Crystal	System	Theory	Remark	Initial-state part of the Cl 2p3/2 shift (relative to Cl bonded to Nb in gaseous NbCl5, a mean over 5 such atoms, after adding the adsorbate-free surface's work function) [eV]
bare Rh(111)	Cl atom (bonded to Nb) of intact adsorbed NbCl5, coverage 1.01 per nm²	r2SCAN ΔSCF on r2SCAN+rVV10 geometries	not checked against measurements; at best metastable, as a reacted form is lower	-1.30